DFT results

At the r2SCAN+D3(BJ)-ATM level, neutral antisite Zr on the Ti sublattice in monoclinic ZrTiTe4 (P2/m) (24-atom cell) shows an electronic density of states near the Fermi level (within about 0.4 eV) of 0.361 states/eV per atom. According to r2SCAN meta-GGA, monoclinic In6P4AsSb (C2) has a cell parameter a of 6.053 Å, a b lattice parameter of 18.10 Å and a cell parameter along the c axis of 6.049 Å. At the r2SCAN+D3(BJ) level, hexagonal Y2PdAs2(10-10) surface (P63mc) (14.7 Å film) shows a theoretical bandgap of 0.00 eV. At the N12 level, tetragonal Zr4CuAs (P4/mcc) (remark: doubtful: it includes the strain energy of another functional's geometry) shows an E_form of -0.53 eV per atom. According to r2SCAN+rVV10, As substituting for Bi (site 2 of 2) in MgFeBi2O6 (R3) (1 in 8) has an electronic density of states near the Fermi level (within about 0.4 eV) of 0.095 states/eV per atom, a spin polarization P close to the Fermi level of 91.19 %, a net magnetic moment of the simulation cell (spin only) of 18 μ_B and a largest atomic spin magnetic moment of 3.965 μ_B. At the HSE06 hybrid DFT level, tetragonal Co4NiIn5 (P4/mmm) shows an electronic density of states near the Fermi level (within about 0.2 eV) of 0.384 states/eV per atom, a spin polarization P close to the Fermi level of -46.82 % and a largest atomic spin magnetic moment of 1.615 μ_B. According to HSE06 hybrid DFT, monoclinic Na5GaGe2(001) surface (P21/m) (8.1 Å film) has an electron affinity of 2.20 eV. At the PBEsol+DMFT level, Ru9Zn7Sb8 (Fm-3m) shows a long-time d-shell moment in the paramagnet (maximum over sites) of 0.100 μ_B and a maximum instantaneous local moment of a d shell of 1.406 μ_B. At the ωB97X level, substitutional Rh on the W site in tetragonal tungsten trioxide (P4/ncc) (12.5% Rh) (remark: doubtful: the moment doesn't fit the electron count, so bands are partly filled on this k-mesh) shows a theoretical largest energy gap near the Fermi level of 0.603 eV, a theoretical energy gap between occupied and unoccupied states of 0.000 eV, a net magnetic moment of the simulation cell (spin only) of 2.5 μ_B and a largest atomic spin magnetic moment of 1.050 μ_B. In the lab, undoped WO3 (P21/c) shows a band gap of 2.8 eV (approximate). At the r2SCAN meta-GGA level, monoclinic MnCoFePt5Pd2Ni2 (Pm) shows an E_form of -0.16 eV per atom. At the r2SCAN meta-GGA level, substitutional Ba on the Sr site (site 2 of 2) in trigonal Sr3ScFe2O9 (P-3m1) (1 in 9) shows a substitution energy E_sub of 0.31 eV. At the r2SCAN meta-GGA level, tetragonal Mg3Au4Zn(110) surface (P4/mmm) (11.5 Å film) shows a work function φ of 4.27 eV.